Simulation summary

compound, space group, system, functional, remark, result
an isolated pair of neutral Rb and Lu atoms, -, "lowest electronic state found, relative to the separate atoms", scalar-relativistic PBE0, not checked against measurements, interaction energy (0.35 Å apart) 8954.1 eV; interaction energy (0.4 Å apart) 6109.1 eV; interaction energy (0.45 Å apart) 4306.9 eV; interaction energy (0.5 Å apart) 3096.7 eV; interaction energy (0.6 Å apart) 1622.5 eV; interaction energy (0.7 Å apart) 909.0 eV
amorphous In-Zn oxide (In:Zn = 1:5), -, metal with a share of the trapped electrons at an O vacancy (charge 0), LAK ΔSCF on r2SCAN geometries, not checked against measurements; a learned potential made the glass; some sites may ionize in a larger cell, "core-level Zn 2p binding-energy shift (relative to its element's mean in the defect-free film, highest of 9 sites where that is Zn) 0.73 eV; scatter (1σ) of the core-level Zn 2p binding-energy shift (over 9 sites where that is Zn) 0.40 eV"
amorphous In-Zn-O with In:Zn = 1:3, -, "Zn atom (bonded to 4 O at 1.92 to 2.07 Å), quenched structure 2, no defects", HSE06 on r2SCAN geometries, such values missed their lab check; a learned potential made the glass, quadrupole coupling C_Q of ⁶⁷Zn -19.2 MHz
amorphous In-Ga oxide (In:Ga = 1:2), -, "In atom (bonded to 5 O; 3.89 Å from the defect) at an O vacancy holding one H (charge -1; as H on metal; the missing O was bonded to 4 In; nearest metals In at 2.0 Å, In at 2.1 Å, In at 2.2 Å, In at 2.8 Å and Ga at 3.3 Å)", HSE06 on r2SCAN geometries, "such values missed their lab check, which had only other elements; a learned potential made the glass; metals trap two of the electrons, and in HSE06 such forms are almost never as stable as charge +1", quadrupole coupling C_Q of ¹¹⁵In -142 MHz
gas-phase dissociative ionization e⁻ + AuMe → Au⁺ + CH3 + 2 e⁻, -, -, PBE0-D3(BJ)//ωB97X-D3(BJ), not checked against measurements, thermochemical threshold energy at 0 K 11.85 eV
Rh single atom + V_Se(top) in free-standing 1T-HfSe2 monolayer, -, adsorbed from below, r2SCAN+rVV10, this method missed its lab check, height above the sheet's mid-plane -1.22 Å
polar o-Hf0.5Zr0.5O2 with 3.12% of the cations replaced by Sr and 1.56% of the O sites left vacant as compensation, -, "film orientation (111), -3% biaxial strain, Zr16Hf15SrO63 simulation cell, one quasi-random structure", r2SCAN, not checked against measurements, lattice constant a 5.208 Å; lattice constant b 5.009 Å; lattice constant c 5.056 Å
reaction BCl2I(g) + e⁻ → BCl2⁺(g) + I⁻(g) + e⁻, -, -, B2GP-PLYP-D3(BJ)//ωB97X-D3(BJ), not checked against measurements, thermochemical threshold energy at 0 K 7.77 eV
layered hexagonal (held flat) ZnO with uncompensated vacancies on 2.08% of the O sites, -, "stress-free, Zn48O47 cell", r2SCAN, not checked against measurements, energy relative to the wurtzite phase 121.1 meV per formula unit
CO2 adsorbate on 4H-SiC(0001) with a complete Si–OH termination layer, -, associative (non-dissociative) adsorption at 1.02 nm⁻², RPBE-D3//r2SCAN+rVV10, not checked against measurements; an idealized termination, adsorption energy (negative if bound) -0.19 eV
GaN, -, "Sb_Ga defect, ground-state configuration in each charge state", HSEsol, not checked against measurements, "relaxation volume (charge +1, Fermi level at the valence band top) 9.7 Å³; relaxation volume (charge +1, Fermi level at the conduction band bottom) 15.6 Å³; slope of the formation energy with tensile biaxial strain in the (001) plane (charge +1, Fermi level at the valence band top) -205 meV/%; slope of the formation energy with tensile strain under uniaxial stress along [100] (charge +1, Fermi level at the valence band top) -69 meV/%"
perovskite-type SrTiO3 in which barium replaces 1 of the strontium atoms in 4 formula units, -, "(111) film at 0% biaxial strain, space group Pm, pseudocubic axes a ≤ b ≤ c, single domain at 0 K and fixed strain", PBEsol, "the same calculation in r2SCAN+rVV10 missed its lab check; for one orientation of the dopants; the cell is polar, so this may be a frozen ferroelectric's response; omits the quantum motion that keeps real SrTiO3 non-polar", lowest principal static permittivity 90.9; middle principal static permittivity 182; highest principal static permittivity 251
HfSiO4, I41/amd, "vacancy of Si, charge -3, spin 1/2, about Cs symmetry, nucleus: O with 2 Hf at 2.05 to 2.13 Å and 1 O at 2.22 Å, with the most spin", r2SCAN on HSE06 geometries, this charge is never the stable one, quadrupole coupling eQVzz/h of ¹⁷O -13.8 MHz; net spin on the atom (in its Voronoi cell) 0.832 electrons
isolated system of one neutral xenon atom and one neutral hafnium atom, -, "head-on approach along the lowest potential curve found, at the stated c.m. energy", scalar-relativistic ωB97M-V, "not checked against measurements; lacks spin-orbit coupling, which matters here", distance of closest approach (at 1 eV) 2.605 Å; distance of closest approach (at 3 eV) 2.290 Å; distance of closest approach (at 10 eV) 1.947 Å; distance of closest approach (at 30 eV) 1.628 Å; distance of closest approach (at 100 eV) 1.292 Å
aqueous equilibrium [Ce(H2O)9]⁴⁺ + H2PO4⁻ ⇌ [Ce(H2PO4)(H2O)8]³⁺ + H2O, -, "ligand, in any protonation state: phosphate", PBE0-D3(BJ)/SMD//B3LYP-D4 with no outer waters, the same calculation in ωB97M-V/SMD missed its lab check; the method's mean absolute error on like measurements is 8.8 log units, log10 of the binding constant at 25 °C 12.6
3C-SiC crystal (F-43m) with 1.8×10²¹ bismuth atoms per cubic centimeter incorporated on 3.7% of its silicon sites, -, "periodic charge-neutral doping, pristine r2SCAN lattice constants, SOC not included", TASK on r2SCAN geometries, not checked against measurements, "dopant scattering potential for electrons (rms matrix element times cell volume, between states 0.96 Å⁻¹ apart and 0.89 eV from the band edge) 3 eV Å³"
"single Mo adatom on Pt(1 ML, pseudomorphic)/Ru(0001)", -, -, transition-state theory on RPBE with r2SCAN+rVV10's prefactor, "not checked against measurements; the added element's arrangement is assumed; only a scale, as the barrier is under 3 kT", rate per path of hopping in the easiest direction (400 °C) 1.7e+11 s⁻¹
unsupported (-111) nanosheet comprising 8 cationic layers of m-Hf0.5Zr0.5O2 (P21/c), -, "alternating planes of hafnium and zirconium, lateral lattice allowed to relax, areas as originally cut, pristine surfaces", r2SCAN+rVV10, not checked against measurements, effective coordination number in cation layer 1 (counted from the face with the higher vacuum level) 5.8; effective coordination number in cation layer 2 (counted from the face with the higher vacuum level) 6.8; effective coordination number in cation layer 3 (counted from the face with the higher vacuum level) 6.8; effective coordination number in cation layer 4 (counted from the face with the higher vacuum level) 6.8; effective coordination number in cation layer 5 (counted from the face with the higher vacuum level) 6.8; effective coordination number in cation layer 6 (counted from the face with the higher vacuum level) 6.8
an O vacancy near the interface of amorphous ZrO2 on amorphous SiO2, -, "0.3 Å into the amorphous ZrO2 from interface 1, total charge 0, reaction: the O vacancy + H2 → 2 H on its cations", RPBE, one path at one site in one model; the H2 is bound to the site; may include a change elsewhere in the stack; not checked against measurements, reverse barrier 1.13 eV
gas-phase dissociative ionization e⁻ + Si(NHSiMe3) → Si⁺ + NHSiMe3 + 2 e⁻, -, -, PBE0-D3(BJ)//ωB97X-D3(BJ), not checked against measurements, thermochemical threshold energy at 0 K 12.75 eV
amorphous Al2O3 with 7.2 OH per nm², -, "etch step HCl(g) → Cl (held as an anion, near the surface but with no covalent bond to it) + H (on 1 OH) (HCl splitting its H-Cl bond, starting over Al and O), 1.11 nm² cell", ωB97M-V//r2SCAN+rVV10, "not checked against measurements; one patch of a glass that a learned potential made; the surface is metastable, as it has a lower form", adsorption energy before reaction (negative if bound) -0.46 eV; reaction energy (from the separated reactants to the product) -1.31 eV
OH-terminated amorphous TiO2 (4.1 OH nm⁻²), -, "reaction O-H* + MoCp2H2 → O-MoH(C5H5)2* + H2 (MoCp2H2 = bis(cyclopentadienyl)dihydridomolybdenum), 1.46 nm² supercell", optB88-vdW//r2SCAN+rVV10, r2SCAN+rVV10 missed its lab check on barriers; one patch of a glass that a learned potential made, activation barrier (from the adsorbed state) 1.26 eV; transition-state energy (relative to the separated reactants) -0.25 eV
(110) surface of germanium with every outermost atom terminated by a single hydrogen atom, -, "etch step (*Ge)(*GeH)GeF2 + HCl(g) → (*Ge)GeClF2 + *GeH2 (HCl breaking the Ge-Ge chain bond; once the site has reacted with 1 HF), 1.36 nm² surface cell", r2SCAN+rVV10, not checked against measurements, "adsorption energy before reaction (negative if bound) -0.29 eV; reaction energy (from the separated reactants to the product) 0.31 eV; reaction energy (from the separated reactants to the product, at the best site found) 0.04 eV"
the hcp Ru(0001) / L12 Al3Li(111) junction, -, "listed from the bottom up, matched at 4:1 surface cells, strained by up to 2.3%, close-packed rows parallel", r2SCAN, an idealized interface, interlayer spacing (between the lower Ru and the upper Al3Li) 2.05 Å; shortest Ru-Li distance (between the lower Ru and the upper Al3Li) 2.68 Å; shortest Ru-Al distance (between the lower Ru and the upper Al3Li) 2.55 Å
reaction 3 IrCp(CO)2(g) + 5/3 Si3H8(g) → Ir3Si5(s) + 3 CpH(g) + 6 CO(g) + 31/6 H2(g), -, -, ωB97M(2) with measured sublimation enthalpies and rev-vdW-DF2's formation energy of the solid, the same calculation in ωB97M-V missed its lab check, reaction enthalpy at 298 K -1.62 eV
CrF2(OH)3(H2O)²⁻ (aq), -, "octahedral, S = 3/2", ωB97M-V/SMD//B3LYP-D4 with 12 explicit outer waters, -, total intrinsic atomic orbital charge on the outer waters -0.72 e
Si3N4, P63/m, "β-Si3N4-type structure, in shear on (10-10) along [-12-10], other stresses relaxed", r2SCAN, -, volume change (at 21% shear strain) -1.9 %; volume change (at 24.5% shear strain) -2.5 %; volume change (at 26.2% shear strain) -2.9 %; volume change (at 26.7% shear strain) -3.1 %
second transition state in the aqueous cleavage of the Hf-O bond of Hf(OH)3-OTi(OH)3 (a cluster model of doped or mixed HfO2) by HF with H3O⁺, -, "3 further explicit waters, etchant at 1 mol/L, its parts already together, a path on which the metal first binds the new group; at this point: 2 H transfers", ωB97M-V/SMD//B3LYP-D4, -, Hf-O Wiberg bond order (bond to the leaving group) 0.45; intrinsic atomic orbital charge on the central Hf 1.76 e; intrinsic atomic orbital charge on the leaving O -0.79 e
Si-O bond-breaking step in wet etching of Hf silicate by aqueous H3PO4 (cluster model Si(OH)3-OHf(OH)3), -, "associative attack at 1 molar etchant, with 3 more water molecules included explicitly", PBE0-D3(BJ)/SMD//B3LYP-D4, "this method missed its lab check; the metal has fewer neighbors than in many solids, so may react far more easily than its film; the metal may hold too few waters; forms with a further bridge, which can be much lower, were left out", "Gibbs energy barrier at 25 °C (largest rise from the reactants or any minimum reached first) 69.5 kJ/mol; log10 of the Eyring rate per bond in s⁻¹ (25 °C, 1 mol/L of etchant) 0.6"
monoclinic ZrO2, "P21/c, monoclinic", "(C_O–Ti_Zr) defect complex, charge -2, at a 4-fold site of O, C1 symmetry, local vibrational mode: the only one, mainly a stretch of Ti-C", r2SCAN, the structure may be metastable in r2SCAN, share of the mode's kinetic energy (on the defect's C) 0.79; share of the mode's kinetic energy (on a Ti 1.89 Å from the defect's C) 0.05
Pt, "Fm-3m, cubic", Sb substituting for Pt at an intrinsic stacking fault (ISF) on (111), PBEsol on r2SCAN geometries, not checked against measurements, "segregation energy (on the site nearest the fault plane, negative if bound) -0.206 eV"
amorphous In-Ga-Zn-O (In:Ga:Zn = 1:3:6), -, "Ga atom (bonded to 4 O; 3.27 Å from the defect) at an O vacancy (charge 0; the missing O was bonded to 1 In and 2 Zn; nearest metals Zn at 1.6 Å, Zn at 1.7 Å, In at 1.9 Å, Zn at 3.0 Å and Zn at 3.0 Å)", HSE06 on r2SCAN geometries, such values missed their lab check; a learned potential made the glass, quadrupole coupling C_Q of ⁷¹Ga 9.0 MHz